{"compound": "alpha-quartz SiO2", "system": "Vac_O–Zr_Si center, charge +2, atom: O with 3 Si at 1.77 to 1.84 Å, 1.8 Å from the defect", "method": "HSE06 ΔSCF on r2SCAN geometries", "remark": "such values missed their lab check; an unsure alignment", "O 1s XPS chemical shift relative to the defect-free host [eV]": 3.46}
{"compound": "ScAl7N8", "space_group": "Cm", "system": "Be on Al's site, an ordered alloy, on the 2a site with 4 N neighbours at a mean 1.91 Å", "method": "HSE06", "remark": "not checked against measurements", "photoluminescence linewidth at 300 K for recombination of a conduction-band electron with the defect in charge state 0 [eV]": 0.61}